| Formula | System | Method | Remark | Result |
|---|---|---|---|---|
| free-standing HfO2 slab (parent phase: tetragonal P42/nmc, orientation: (112), cation layers: 3) | indices based on a 3.6 × 3.6 × 5.2 Å unit cell, bare surfaces, symmetry preserved | r2SCAN+rVV10 | the same calculation in HSE06 missed its lab check; keeps its phase only while its symmetry is held; the k-mesh can miss a band edge | ionization energy from the bulk VBM averaged over both surfaces 6.62 eV |
| clean Si(001)-2×1, with one C atom in the nearest like top site that isn't bonded to the site | reaction GeH4(g) → GeH3* + H* (dissociative adsorption) at the two atoms of one dimer (bare Si and bare Si), 2.36 nm² cell | r2SCAN+rVV10 | not checked against measurements | adsorption energy of the reactant before it reacts (negative values mean binding) -0.43 eV; reaction energy with the separated reactants as the zero of energy, to the product -2.44 eV |